Computed values

When a C-on-N substitution (C_N) (site 3 of 3) in Al1 In2 N6 Sc3 (space group P3̄m1) (substitution level 1/18) is calculated with LDA, the calculated largest energy gap near the Fermi level is 1.114 eV and the calculated energy gap between occupied and unoccupied states is 0.000 eV. We ran PBE0 on Sr substituting for K in beta-KP2SbSe6 (space group P21) (1 in 4) (remark: doubtful) and found that its calculated largest energy gap near the Fermi level is 1.558 eV. When the neutral Xe interstitial (Xeᵢ) in O6 Pt1 Sr1 Te1 (space group P312) (27-atom host supercell) is calculated with r2SCAN, the calculated largest energy gap near the Fermi level is 2.136 eV and the calculated energy gap between occupied and unoccupied states is 2.136 eV. We ran HSE06 on Cd substituting for Al in beta-Al2TiO5 (space group Cmcm) (1 in 12) and found that its calculated largest energy gap near the Fermi level is 3.447 eV, its calculated energy gap between occupied and unoccupied states is 1.063 eV, its net spin magnetic moment per cell is 1 μ_B and its largest local spin magnetic moment μ_spin is 0.231 μ_B.